Computed values

Crystal	Case	Method	Remark	Mean nearest-neighbour distance of germanium [Å]	d_min(Ge–NN) [Å]	Maximum nearest-neighbour distance of Ge [Å]	off-site displacement of the germanium atom [Å]	Total moment μ_tot per dopant [μB]	Mean bond distance between the atom to be replaced and its first neighbours in the perfect host crystal [Å]
γ-InSe:Ge (R3m) with 3.12% of In replaced by Ge (5.3 × 10^20 cm^-3)	bulk layered crystal, periodic array of neutral dopants, site beside 3 Se and 1 In (in its layer's upper half, along z), at the undoped r2SCAN+rVV10 lattice, site symmetry 3m	r²SCAN+rVV10	not checked against measurements; another form is close in energy, and other methods may prefer it	2.617	2.542	2.842	0.11	0.93	2.680